Calculated properties

Q: What does HSE06 give for the Clᵢ defect in cubic La₂O₃?
A: The nearest-neighbour Cl–O distance, charge state +1 is 1.89 Å.